Calculated properties

r2SCAN+rVV10 predicts that Pca2₁ Hf0.25Zr0.75O2 with 6.25% Sr on cation sites, compensated by vacancies on 3.12% of O sites (σ = 0, Zr23Hf7Sr2O62 SQS (one configuration), monodomain, direction 1 = longest axis, direction 3 = +P defined from the fluorite structure) (remark: not checked against measurements) has a piezoelectric strain coefficient d33 of -2.8 pm/V, a piezoelectric strain coefficient d31 of -0.9 pm/V, a piezoelectric strain coefficient d32 of -4.6 pm/V, a piezoelectric strain coefficient d15 of -4.0 pm/V, a piezoelectric strain coefficient d24 of 6.3 pm/V and an effective piezoelectric coefficient d33,f of a clamped film along c of -4.57 pm/V.
optB88-vdW//rev-vdW-DF2 predicts that CH3OH* → CH3* + OH* on the Si-terminated ZrSi2(021) surface (c < a < b) (remark: the same calculation in rev-vdW-DF2 missed its lab check; a lower path, on which other bonds change too, may exist) has an Ea from the adsorbed reactant of 1.33 eV and an ETS − E(gas-phase reactant) of 0.56 eV.